## Y₂SbO₂ (I4/mmm, No. 139)
r2SCAN+rVV10 results
smallest principal value of ħω_p: 0.33 eV
solar-weighted absorptance of a planar surface: 46 %
−ε_1/ε_2 at 633 nm: 0.00
reflectance at 633 nm: 64 %
visible light transmission (VLT) at 10 nm film thickness: 96 %
difference in reflectivity between polarization directions at a wavelength of 633 nm: 65 points

## PtRhSr₂H₆ (Fm3̄m, No. 225)
anisotropic Eliashberg theory in PBEsol results
superconducting critical temperature T_c (anisotropic Migdal–Eliashberg): 0.0 K

## Au₂Sr₃O₆ (Pmmm, No. 47)
DD-RSH-CAM with spin-orbit coupling results
computed DD-RSH-CAM minimum direct gap minus fundamental gap: 0.00 eV

## Sr6N3HI2 (P-3m1)
r2SCAN+rVV10 results
maximum Brillouin figure of merit n⁷p²/(ρv): 276.9 10⁻⁹ m² s/kg
orientation-averaged dn/dp: 11.46 10⁻³ per GPa
largest stress-optical coefficient: 6.45 per TPa
maximum acousto-optic figure of merit M_2 for longitudinal waves: 10.2 10⁻¹⁵ s³/kg